Calculated properties

Y4TiSb5 in P-3m1 by r2SCAN+rVV10 => density 5.96 g/cm³, energy relative to competing phases 47 meV atom⁻¹, E_coh 4.82 eV/atom, N(EF) 0.16 per eV per atom
Cu20Be6Si in Fm-3m by r2SCAN meta-GGA => density 7.69 g/cm³, energy relative to competing phases 63 meV atom⁻¹, E_coh 3.90 eV/atom, N(EF) 0.24 per eV per atom
GeN in R-3 by r2SCAN meta-GGA => density 4.85 g/cm³, energy relative to competing phases 153 meV atom⁻¹, E_coh 4.32 eV/atom
Ac8Ru4O19 in P-4 by DFT (PBEsol) => density 8.52 g/cm³, energy relative to competing phases 98 meV atom⁻¹
Ga5BiP4 in P1 by r2SCAN+rVV10 => density 5.26 g/cm³, energy relative to competing phases 41 meV atom⁻¹, E_coh 3.56 eV/atom, N(EF) 0.08 per eV per atom
Mg2WSe5 in P1 by r2SCAN+rVV10 => density 5.78 g/cm³, energy relative to competing phases 63 meV atom⁻¹, E_coh 4.10 eV/atom
PbTiO2 in Cmcm, spin-restricted by r2SCAN+U+rVV10 => density 7.18 g/cm³, N(EF) 0.197 per eV per atom
MgSnSe in Imm2 by r2SCAN+rVV10 => density 4.25 g/cm³, energy relative to competing phases 67 meV atom⁻¹, E_coh 3.58 eV/atom, N(EF) 0.05 per eV per atom
GeSeS in P-1 by r2SCAN+rVV10 => density 3.80 g/cm³, energy relative to competing phases 0 meV atom⁻¹, E_coh 3.63 eV/atom; vs observed: GeSeS (α): density 4 g/cm³
Li8Mn3Ge4O15 in P1 by r2SCAN+U => density 3.72 g/cm³
TaZn in Imma by r2SCAN meta-GGA => density 13.17 g/cm³, energy relative to competing phases 19 meV atom⁻¹, E_coh 4.84 eV/atom, N(EF) 0.40 per eV per atom
W26S53 in P1 by r2SCAN+D4 => density 7.19 g/cm³, energy relative to competing phases 26 meV atom⁻¹
Fe2SBr2 in Fmm2 by r2SCAN meta-GGA => density 4.64 g/cm³, energy relative to competing phases 24 meV atom⁻¹, E_coh 3.62 eV/atom
Hf2GeO6 in P321 by r2SCAN+U => density 8.59 g/cm³
Be(NO3)F in P212121 by r2SCAN+rVV10 => density 1.77 g/cm³, energy relative to competing phases 10 meV atom⁻¹, E_coh 4.52 eV/atom
La2YCuO5 in P-3m1 by r2SCAN meta-GGA => density 5.43 g/cm³, energy relative to competing phases 31 meV atom⁻¹, E_coh 6.53 eV/atom
Ca3NiSi6 in R3m by r2SCAN meta-GGA => density 2.82 g/cm³, N(EF) 0.257 per eV per atom
Ag2IrWO6 in P-1 by r2SCAN meta-GGA => density 8.43 g/cm³, energy relative to competing phases 57 meV atom⁻¹, E_coh 5.00 eV/atom, N(EF) 0.17 per eV per atom
Sr2TeO5 in C2/c by r2SCAN meta-GGA => density 5.29 g/cm³, energy relative to competing phases 57 meV atom⁻¹, E_coh 4.79 eV/atom
CaSn(CO3)2 in P21 by r2SCAN meta-GGA => density 3.67 g/cm³, E_coh 5.64 eV/atom
Sc2GaB2 in Pmmm by r2SCAN meta-GGA => density 4.48 g/cm³, energy relative to competing phases 27 meV atom⁻¹, E_coh 5.44 eV/atom, N(EF) 0.32 per eV per atom
La3Pd3Ge in Imm2 by r2SCAN meta-GGA => density 7.73 g/cm³, energy relative to competing phases 37 meV atom⁻¹, E_coh 4.88 eV/atom, N(EF) 0.53 per eV per atom
TaFePt2 in I4/mmm by r2SCAN meta-GGA => density 17.49 g/cm³, E_coh 6.61 eV/atom, N(EF) 0.405 per eV per atom
CaY2Ag2O5 in P21/m by r2SCAN meta-GGA => density 5.35 g/cm³, energy relative to competing phases 8 meV atom⁻¹, E_coh 5.65 eV/atom
MgPdV2O6 in P-1 by r2SCAN+U => density 4.79 g/cm³, energy relative to competing phases 246 meV atom⁻¹
ScPtZn2 in Fm-3m by r2SCAN meta-GGA => density 10.10 g/cm³, energy relative to competing phases 53 meV atom⁻¹, E_coh 3.89 eV/atom, N(EF) 0.32 per eV per atom
Sr2HfGeO6 in I4122 by r2SCAN meta-GGA => density 7.00 g/cm³, energy relative to competing phases 37 meV atom⁻¹, E_coh 6.13 eV/atom
AgZnAlO3 in P21 by r2SCAN meta-GGA => density 5.57 g/cm³, energy relative to competing phases 78 meV atom⁻¹, E_coh 4.66 eV/atom
NbCo3P2 in P21/m by r2SCAN+rVV10 => density 7.91 g/cm³, energy relative to competing phases -3 meV atom⁻¹, E_coh 5.51 eV/atom, N(EF) 0.38 per eV per atom
CaNi5N4 in P4/mmm by r2SCAN meta-GGA => density 5.52 g/cm³, energy relative to competing phases 289 meV atom⁻¹, E_coh 4.39 eV/atom, N(EF) 0.35 per eV per atom
SrZn2MoN4 in P213 by r2SCAN meta-GGA => density 5.41 g/cm³, energy relative to competing phases 64 meV atom⁻¹, E_coh 4.24 eV/atom
RbNaZn2Se3 in C2/c, no spin by r2SCAN meta-GGA => density 4.06 g/cm³, E_coh 2.82 eV/atom